DFT results

Calculations on an Y-for-Al substitution complexed with a Si-for-Al substitution (Y_Al–Si_Al) in wurtzite aluminum nitride (charge 0, spin 1/2, about C1 symmetry, nucleus: Al with 4 N at 1.88 to 1.90 Å, 3.12 Å from the atom with the most spin) with HSE (remark: the isotropic part lacks core polarization) yield a ²⁷Al isotropic hyperfine coupling constant of 55.1 MHz and an axial part b of the aluminum-27 hyperfine interaction (A∥ = A_iso + 2b) of 2.59 MHz.